orthorhombic Hf₂B₃C (Imm2, no. 44) (under uniaxial strain of -1% in the [010] direction) was studied in r2SCAN, where its longest B bond length in the first coordination shell equals 1.803 Å and its average lateral strain equals 0.249 %.
orthorhombic Nb₃B₄ (Immm, no. 71) (under uniaxial strain of +1.2% in the [100] direction) was studied in r2SCAN, where its longest B bond length in the first coordination shell equals 1.859 Å and its average lateral strain equals -0.250 %.
Within HSE06, orthorhombic B₆NP₅ (Pmm2, no. 25) ((001) in-plane biaxial strain of +3%) is found to have a longest B bond length in the first coordination shell of 1.997 Å and a perpendicular strain ε_⊥ along the (001) normal of -1.344 %.
C6H8B2O4 (P-1) (+2.4% biaxial strain in the (010) plane) was studied in HSE06+D3, where its longest B bond length in the first coordination shell equals 1.561 Å and its perpendicular strain ε_⊥ along the (010) normal equals -2.584 %.
Within PBEsol, PuRuB4 (Cmmm) (+1% uniaxial strain along [010]) (remark: not the ground state) is found to have a longest B bond length in the first coordination shell of 1.871 Å and an average lateral strain of -0.195 %.
monoclinic Hf₂Nb₂B₃ (C2/m, no. 12) ((001) in-plane biaxial strain of -1%) was studied in r2SCAN, where its longest B bond length in the first coordination shell equals 2.404 Å and its perpendicular strain ε_⊥ along the (001) normal equals 0.669 %.
Within PBEsol, monoclinic CoPdB₂ (P2₁/c, no. 14) (under uniaxial strain of +2% in the [010] direction) is found to have a longest B bond length in the first coordination shell of 1.823 Å and an average lateral strain of -0.766 %.
Within r2SCAN, orthorhombic SrIr₂B₂ (Fddd, no. 70) ((001) in-plane biaxial strain of +4.5%) is found to have a longest B bond length in the first coordination shell of 2.196 Å and a perpendicular strain ε_⊥ along the (001) normal of -4.456 %.